Computed values

ordered Sn0.5Ge0.5 (F-43m, #216) was studied in PBE, where its electronic density of states near the Fermi level (within about 0.4 eV) equals 0.078 states/eV per atom and its enthalpy of mixing ΔH_mix with respect to pure Fd-3m germanium and Fd-3m tin equals 28.43 meV per atom. W2Mo2Ge3Si5 (Amm2, #38) was studied in r2SCAN, where its electronic density of states near the Fermi level (within about 0.4 eV) equals 0.127 states/eV per atom.